Computed values

Task: estimate the PBE0-D3(BJ)/SMD//B3LYP-D4 with 12 explicit outer waters result for the aqueous equilibrium [TiOCl2(OH)2(H2O)]²⁻ + Cl⁻ + H⁺ ⇌ [TiOCl3(OH)]²⁻ + 2 H2O (remark: not checked against measurements, and ωB97M-V/SMD's mean absolute error on binding constants is 1.8 log units; a species often fell apart among outer waters).
Answer: log K at 25 °C 0.6

Task: estimate the ωB97M-V/SMD//B3LYP-D4 with 12 explicit outer waters result for the reaction [WO2F2(OH)(H2O)]⁻ + HF ⇌ [WO2F3(H2O)]⁻ + H2O in aqueous solution (remark: not checked against measurements, and ωB97M-V/SMD's mean absolute error on binding constants is 1.8 log units).
Answer: log K at 25 °C 2.0 and standard free energy of reaction (ΔG°_r, 25 °C) -11.4 kJ mol⁻¹

Task: estimate the ωB97M-V/C-PCM//B3LYP-D4 with no outer waters result for the reaction [MoO2F3(H2O)]⁻ + HF ⇌ [MoOF4(OH)]⁻ + H2O in aqueous solution (remark: not checked against measurements, and ωB97M-V/SMD's mean absolute error on binding constants is 8.1 log units).
Answer: log K at 25 °C -3.7

Q: What does LC-ωPBE-D3(BJ)/SMD//B3LYP-D4 with no outer waters give for the ligand exchange [Zr(OH)4(H2O)2] + H2O2 → [Zr(O2)(OH)2(H2O)2] + 2 H2O in water (ligand, in any protonation state: peroxide) (remark: not checked against measurements, and ωB97M-V/SMD's mean absolute error on binding constants is 8.1 log units)?
A: The log K at 25 °C is 1.9.